Calculated properties

According to HSE06 hybrid DFT, P_O (site 2 of 2) in tetragonal GeO2 (space group I-4) (1 of 24 replaced) has a substitution energy of 4.13 eV.
At the PET-MAD-S 1.6 (machine-learned potential) level, Cu_Ru in tetragonal Al3Ru4Mo (space group I4/mmm) (1 of 16 replaced) shows a substitution energy of 0.83 eV.
At the r2SCAN meta-GGA level, S_O (4-fold site) in tetragonal Zr3SiO8 (space group I-42m) (1 of 32 replaced) shows a substitution energy of 4.58 eV.
At the SOGGA level, Zn_Al (site 3 of 5) in rhombohedral Al9PtMo2 (space group R3) (1 of 36 replaced) shows a substitution energy of 0.49 eV.
According to r2SCAN+rVV10, Cl_S in rhombohedral Sc2GeS (space group R-3m) (1 of 7 replaced) (remark: doubtful: it includes the strain energy of another functional's geometry) has a substitution energy of 0.83 eV.
At the DFT (PBEsol) level, Zr substituting for Sc in Sc2FeRh5B2 (space group P4/mbm) (1 in 8) shows a substitution energy of 0.29 eV.
According to SG4, Au_Al in tetragonal AlPt3 (space group P4/mbm) (1 of 8 replaced) (remark: doubtful: it includes the strain energy of another functional's geometry) has a substitution energy of 3.44 eV.
At the MACE-MPA-0 (machine-learned potential) level, Ga_Au (next to 5 Au, 1 Cu and 5 In) in rhombohedral In3CuAu6 (space group R-3) (1 of 24 replaced) shows a substitution energy of -0.01 eV.
According to revTPSS, Mn_Ir in B2 AlIr (space group Pm-3m) (1 of 16 replaced) (remark: doubtful: it includes the strain energy of another functional's geometry) has a substitution energy of 0.69 eV.
According to HSE06 hybrid DFT, N substituting for O (4-fold site) in Ni3O8 (space group R-3) (1 in 24) (remark: not the ground state; doubtful: it includes the strain energy of another functional's geometry) has a substitution energy of 1.56 eV.
At the DFT (PBEsol) level, Au_Pt (next to 8 Co and 4 Pt) in tetragonal Pt5Co4 (space group I4/mmm) (1 of 15 replaced) shows a substitution energy of 0.49 eV.
According to r2SCAN+D3(BJ), Ge substituting for O (4-fold site) in perovskite YGaO3 (space group Pnma) (1 in 24) has a substitution energy of 10.34 eV.
According to r2SCAN+rVV10, Ba_La in monoclinic LaSbP2 (space group Cm) (1 of 9 replaced) has a substitution energy of 1.76 eV.
At the r2SCAN+SOC level, Bi_Sn (site 1 of 3) in orthorhombic Sn4Ag3MgBa2 (space group C222) (1 of 12 replaced) shows a substitution energy of -0.01 eV.
According to optPBE-vdW, P_Te (site 1 of 2) in monoclinic ordered AgGaS0.5Te1.5 (space group C2) (1 of 12 replaced) (remark: doubtful: it includes the strain energy of another functional's geometry) has a substitution energy of 0.91 eV.
At the r2SCAN meta-GGA level, Bi_Cd (next to 1 S, 1 Se and 2 Te) in orthorhombic ordered CdS0.25Se0.5Te0.25 (space group Pma2) (1 of 16 replaced) shows a substitution energy of 2.24 eV.
According to MS-PBEl, Hf_Nb in A15 PtNb3 (1 of 24 replaced) (remark: doubtful: it includes the strain energy of another functional's geometry) has a substitution energy of -0.40 eV.
According to MS0, Cd_Mg (next to 3 Ag, 4 Au, 6 Mg and 1 Rh) in rhombohedral AgAu2RhMg4 (space group R-3m) (1 of 16 replaced) (remark: doubtful: it includes the strain energy of another functional's geometry) has a substitution energy of 0.78 eV.
At the DFT (PBEsol) level, Sn_In (site 3 of 3) in triclinic ordered CuIn0.75Al0.25Se2 (space group P1) (1 of 6 replaced) (remark: doubtful) shows a substitution energy of 0.93 eV.
According to SevenNet-l3i5 (machine-learned potential), Ir_P (site 1 of 5) in monoclinic BeP2 (space group C2/c) (1 of 16 replaced) has a substitution energy of 1.59 eV.
According to vdW-DF-cx, W_In in chalcopyrite InAgS2 (1 of 8 replaced) (remark: doubtful: it includes the strain energy of another functional's geometry) has a substitution energy of 2.47 eV.
According to DFT (PBEsol), Sn_Bi (site 2 of 4) in tetragonal Bi8Ni3La4 (space group P-4m2) (1 of 16 replaced) has a substitution energy of 0.29 eV.
At the HSE06 hybrid DFT level, Bi_Si (3-fold site) in trigonal Ba2Si (space group P31m) (1 of 9 replaced) shows a substitution energy of -1.66 eV.
At the r2SCAN meta-GGA level, Ga_Si in tetragonal Rh4YSi2 (space group P42/mnm) (1 of 8 replaced) shows a substitution energy of 0.92 eV.